PBEsol on HSE06 geometries gives a vacant Al site adjacent to O at the N position in AlN (charge 0, spin 1, about Cs symmetry, nucleus: Al with 4 N at 1.83 to 1.92 Å, 4.54 Å from the atom with the most spin) a ²⁷Al nuclear quadrupole coupling constant (NQCC) of -5.46 MHz and a spin-up minus spin-down electron count in the atom's Voronoi cell of 0.005 electrons.
r2SCAN on HSE06 geometries predicts that interstitial Al in α-Al2O3 [R-3c] (charge -2, spin 1/2, about C3 symmetry, nucleus: Al with 3 O at 1.89 Å, part of the defect and with the most spin) (remark: the state is in doubt) has a ²⁷Al nuclear quadrupole coupling constant (NQCC) of -31.3 MHz and a spin-up minus spin-down electron count in the atom's Voronoi cell of 0.328 electrons.